* As substituting for Si at the Σ3 (112)[1-10] symmetric tilt grain boundary in diamond-cubic Si, charge 0, one solute atom per 1.45 nm²: GGA-PBEsol (remark: not checked against measurements; a carrier is delocalized, so it depends on the cell's size) solute segregation energy to the lowest-energy site from a substitutional site in bulk Si (negative if bound) -0.12 eV